* CoPd2 [Immm]: r2SCAN+DMFT at 600 K with a fixed double counting resistivity's change with a tenth of the assumed scattering rate 17 %, paramagnet's power factor at 600 K by DMFT 2.6 μW/(cm K²), paramagnet's electronic thermal conductivity at 600 K by DMFT 23.8 W/(m K)
* Co1 Sn1 Y1 [P-62m, No. 189], double counting: fixed, bands: r2scan, kelvin: 600: r2SCAN+DMFT at 600 K with a fixed double counting resistivity's change with a tenth of the assumed scattering rate 70 %
* As1 Cu1 Mn1 [Pnma, No. 62], double counting: fixed, bands: r2scan, kelvin: 600: r2SCAN+DMFT at 600 K with a fixed double counting resistivity's change with a tenth of the assumed scattering rate 2 %, paramagnet's power factor at 600 K by DMFT 0.5 μW/(cm K²), paramagnet's electronic thermal conductivity at 600 K by DMFT 4.6 W/(m K)
* Mg2Fe3GeSi2N8 [P-4], double counting: fixed, bands: r2scan, kelvin: 600: r2SCAN+DMFT at 600 K with a fixed double counting resistivity's change with a tenth of the assumed scattering rate 41 %, paramagnet's electronic thermal conductivity at 600 K by DMFT 0.6 W/(m K)